First-principles data

1. MnS2, sheet: PBEsol electron work function 5.68 eV
2. C1 Sb2 Ti6(111) surface (space group Fm-3m), slab thickness = 14.3 Å: r2SCAN electron work function 4.02 eV
3. YAuCuSi2 (space group I-4m2), (100) surface, 8.1 Å film: r2SCAN electron work function 4.07 eV
4. Cu1 Mg5, thin (10-10)-oriented layer, thickness ≈ 9 Å, indexed as {11-20} in the underlying hexagonal cell, Ag substituted for the outermost Mg: HSE06 (remark: doubtful) electron work function 4.13 eV
5. Hf2 Rh3 Ti1(110) surface (space group P4/mmm), slab thickness = 8.7 Å: optB88-vdW electron work function 4.33 eV
6. SrAu2Sn2 (space group P4/nmm), (100) surface, 9.3 Å film: rMS-RPBEl electron work function 3.71 eV
7. Hf2 In1 Mo1(110) surface (space group P4/mmm), slab thickness = 4.8 Å: MGGAC electron work function 4.63 eV
8. RbCO2 (space group Pbam), (010) surface, 11.3 Å film: LDA (remark: doubtful) electron work function 4.11 eV
9. Ce1 Ge2 Rh2(100) surface (space group I4/mmm), slab thickness = 8.2 Å: LDA+SOC (remark: doubtful) electron work function 4.36 eV
10. V2WSi2 (space group P4/mbm), (100) surface, 9.7 Å film: HSE06 electron work function 4.73 eV
11. Se4 Ti5(101) surface (space group I4/m), slab thickness = 9.7 Å: r2SCAN+D3(BJ)-ATM electron work function 3.48 eV
12. IrCo (space group P-3m1), (10-11) surface, 4.4 Å film: HSE06 (remark: doubtful) electron work function 4.53 eV
13. Ag2 Au8 Sc1(100) surface (space group C2/m), slab thickness = 21.4 Å: HSE06 electron work function 4.27 eV
14. L12 CrPt₃(111) surface (space group Pm-3m), slab thickness = 6.7 Å: HSE06 (remark: doubtful) electron work function 5.28 eV
15. ordered Mn₂Ga₀.₅Al₀.₅(100) surface (space group Cmmm), slab thickness = 7.8 Å: HSE06 (remark: doubtful) electron work function 4.46 eV
16. SrPtZn (space group P-6m2), (11-20) surface, 4.3 Å film: r2SCAN electron work function 2.93 eV
17. Be2Re, (10-10) film, about 11 Å thick: LDA electron work function 4.82 eV
18. Cu2 Ni1 Sr1(11-20) surface (space group R3m), slab thickness = 6.2 Å: PBEsol electron work function 3.62 eV
19. Ba2 Ca1 Fe1 O6(110) surface (space group Fm-3m), slab thickness = 11.5 Å: r2SCAN electron work function 4.88 eV
20. ScPdAu4 (space group C2/m), (010) surface, 12.9 Å film: r2SCAN electron work function 4.79 eV
21. P1 Te2 Y3(10-10) surface (space group P-3m1), slab thickness = 10.7 Å: r2SCAN electron work function 3.45 eV
22. CoNiZn2 (space group Fm-3m), (110) surface, 4.0 Å film: PBEsol electron work function 4.42 eV
23. Ca1 Pd2 Sb1(001) surface (space group Pnma), slab thickness = 9.1 Å: r2SCAN electron work function 3.94 eV
24. Mo1 S2 Ta1 Te2, W on the Ta site in a sheet, 1 in every 6 substituted: TM (remark: doubtful) electron work function 4.82 eV